crystal & space group & case & theory & remark & energy of formation [eV] \\
\hline
CsGaSe$_2$ & C2/c & neutral vacant Ga site, 32-atom supercell, elemental reference states & r²SCAN & - & 3.88 \\
Ca2Pt3PdSi4 & C222 & neutral Pt interstitial, 30-atom cell, from the pure elements & HSE06 & doubtful: it includes the strain energy of another functional's geometry & 0.77 \\